Computed values

S substituting for Br (site 2 of 3) in K2TeBr6 [P21/c] (1 in 24) was studied in r2SCAN, where its net spin magnetization integrated over the cell equals 1 Bohr magnetons and its maximum spin magnetic moment on a single atom equals 0.251 Bohr magnetons.

V_Cu⁰ (site 1 of 3) in La₄Cu₃Bi₈ [P4̄m2] (supercell of 30 atoms) was studied in PBEsol, where its near-Fermi-level density of states (DOS, window half-width ≈ 0.4 eV) equals 0.456 states/eV per atom.

Within PET-MAD-S 1.6 (machine-learned potential), KTaN2 [I-42d] is found to have a ΔEf of -1.15 eV atom⁻¹.

Within AM05, SrCo₂Al₉ [P6/mmm] is found to have a near-Fermi-level density of states (DOS, window half-width ≈ 0.4 eV) of 0.212 states/eV per atom.